Computed values

Formula; Symmetry; System; Functional; Remark; Energy relative to the fluorite phase [meV atom⁻¹]
cubic SrF2; Fm-3m, no. 225; started as Pnma; r²SCAN; doubtful: a label or description may not fit the structure that was computed; -0.09
CaF2; Pnma, no. 62; -; AM05; doubtful: it includes the strain energy of another functional's geometry; 51.23